[GGA-PBEsol] SiO₂(101) (α-cristobalite, 4.9 single silanols/nm²), band of the Si-O stretch of OH bonded to Si (mixed with the motion of the slab's own bonds; 2 modes per cell) at the reacting site after the step O-H* + HfBr4 → O-HfBr3* + HBr, 1.6 nm² cell (remark: not checked against measurements; the product may have lower forms): integrated IR absorption intensity per cell, polarised along the surface normal = 38 km/mol
[RPBE-D3//r2SCAN+rVV10] ZnEt2 adsorbed on bare wurtzite ZnO(10-10), coverage 0.54 per nm², reacted: split into ZnC2H5 (on O) and C2H5 (on Zn), 1 Zn-C bond opened (remark: not checked against measurements; other products may be lower): ΔE_ads, reactive, from the gas phase (exothermic < 0) = -1.75 eV
[PBE0-D3(BJ)/SMD//B3LYP-D4] aqueous-phase hydrolysis of the Sn-O linkage by H₃O⁺ in the Sn(OH)₃-OSn(OH)₃ cluster representing SnO₂, 4 further explicit waters, etchant at 1 mol/L, hydrolysis (remark: this method missed its lab check; includes the metal's uptake of water; the metal may hold too few waters; forms with a further bridge, which can be much lower, were left out): reactant-complex free energy at 25 °C, referenced to the free reactants = -68.6 kJ mol⁻¹, free energy change from the separate reactants to the Sn-O bond-breaking transition state at 25 °C = -27.9 kJ mol⁻¹, product-complex free energy at 25 °C, referenced to the free reactants = -56.8 kJ mol⁻¹
[RPBE//rev-vdW-DF2] reaction Co(CH2CHCH2)(CO)3* → Co(CH2CHCH2)(CO)2* + CO* on Co/Si-terminated CoSi(100) precovered with 3.8 CO per nm², 1.56 nm² cell (remark: the barrier may be too high, as the path starts above the reactants' lowest state; an earlier saddle may be higher): activation barrier relative to the adsorbed reactant = 0.11 eV, transition-state level on the energy profile, with the gas-phase reactant as zero = 0.16 eV
[PBEsol ΔSCF on r2SCAN+rVV10 geometries] Si0.5Ge0.5(100)-(2×1), with one H on each dimer atom, Zn atom (in C2H5Zn; bonded to C, and to Ge of the surface) of reacted ZnEt2 (split into C2H5Zn (on Ge) and C2H5 (on Si)), coverage 0.82 per nm² (remark: not checked against measurements; one random arrangement of the alloy; other products may be lower): core-level Zn 2p3/2 binding-energy shift (relative to Zn bonded to 2 C in gaseous ZnEt2) = -1.28 eV
[ωB97M(2) with measured sublimation enthalpies] the reaction Rh(C2H4)2(acac)(g) + 7 HCOOH(g) → Rh(s) + 16 CO(g) + 29/2 H2(g), acac: acetylacetonate (remark: the same calculation in ωB97M-V missed its lab check): 298 K reaction enthalpy = 12.17 eV
[PBEsol on r2SCAN+rVV10 geometries] perovskite (SrTiO₃)_4 containing 3 substitutional Ba at Sr positions, lowest arrangement found, (001) film at +2% biaxial strain, space group Pmm2, pseudocubic axes a ≤ b (remark: not checked against measurements; for one orientation of the dopants): average BEC of Ti along a = 5.66 e, mean Born effective charge Z*_bb of Ti = 5.66 e, ⟨Z*_cc⟩ of Ti = 6.88 e, average BEC of O along a = -2.81 e, mean Born effective charge Z*_bb of O = -2.81 e, ⟨Z*_cc⟩ of O = -3.19 e
[r2SCAN-D4//ωB97X-D3(BJ)] gas-phase dissociation OsMe2 → OsMe + CH3 (remark: not checked against measurements): dissociation energy at 0 K = 2.71 eV